Computed values

amorphous SiO2 with a surface OH density of 4.1 nm⁻², C atom (in a molecule with no bond to the surface; bonded to 3 H and N; one of 8 alike) of intact adsorbed Sn(NMe2)4, coverage = 0.69/nm2 by r2SCAN ΔSCF on r2SCAN+rVV10 geometries (remark: not checked against measurements; one small patch, and a learned potential made the glass; the surface is metastable, as it has a lower form; at best metastable, as a reacted form is lower) => core-level C 1s binding-energy shift (relative to C bonded to 3 H and N in gaseous Sn(NMe2)4) 0.58 eV, initial-state part of the C 1s shift (relative to C bonded to 3 H and N in gaseous Sn(NMe2)4) 1.04 eV, final-state (screening) part of the C 1s shift (relative to C bonded to 3 H and N in gaseous Sn(NMe2)4) -0.46 eV